| formula | system | method | remark | result |
|---|---|---|---|---|
| bare Ta(110) surface | ordered monolayer of the phosphonic acid C6H7O3P (R-PO(OH)2 → RPO3H* + ½ H2, R = phenyl), 3.72 molecules per square nanometre, with 2 in the computational cell | rev-vdW-DF2 | this kind of calculation missed its lab check; such changes were mostly too negative; a ring has leant over, and binds through its carbons | ΔΦ -0.99 eV |
| α-Al<sub>2</sub>O<sub>3</sub> (surface orientation (1-102), no adsorbates) | ordered monolayer of the sulfonic acid C10H5F17O3S (R-SO3H → RSO3* + H*, R = 1H,1H,2H,2H-perfluorodecyl, H* on a surface anion), 2.74 molecules per square nanometre, with 2 in the computational cell | r²SCAN+rVV10 on rev-vdW-DF2 geometries | this kind of calculation missed its lab check; such changes were mostly too negative | surface-dipole contribution to the work function change on coating (vacuum-level step, no band bending) 0.25 eV |